Calculated properties

Task: estimate the r2SCAN result for Cu$_3$VZr$_2$ (space group P4/mmm).
Answer: computed band gap 0.00 eV

Q: What does HSE06 give for MgHg3S2Se2 (space group R3m)?
A: The computed band gap is 0.47 eV.

Task: estimate the v2-sregTM result for Pd$_5$YSe (space group P4/mmm) (uniaxial [001] strain of +3%) (remark: doubtful: the k-mesh, or the interpolation on it, may be too coarse).
Answer: electronic density of states near the Fermi level (within about 0.2 eV) 0.485 states/eV per atom

Task: estimate the PET-MAD-S 1.6 (machine-learned potential) result for ScSiGe (space group Cmcm).
Answer: E$_{form}$ -0.46 eV per atom

Task: estimate the r2SCAN+D3(BJ) result for Zr$_3$SSe$_3$Te$_2$ (space group P3m1).
Answer: E$_{form}$ -1.44 eV per atom

Task: estimate the HSE06+D3 result for BS (space group P-3m1).
Answer: computed band gap 3.19 eV
As measured, BS (rhombohedral (r-BS), R-3m) has an optical gap of 3.1 eV (powder, absorption onset at 400 nm, p-type, UV-vis absorption).

Task: estimate the PBEsol result for SnCuZr$_6$ (space group Pm$\bar{3}$) (+2% [111] uniaxial strain, lateral dimensions fixed).
Answer: electronic density of states near the Fermi level (within about 0.2 eV) 0.711 states/eV per atom, energy difference ΔE with respect to the unstrained lattice 3.605 meV/atom and uniaxial tensile stress (negative in compression) 3.260 GPa

Task: estimate the r2SCAN result for Hg$_3$Pb$_3$S$_2$Se$_4$ (space group Cm).
Answer: cell volume per atom 31.8 Å^3/atom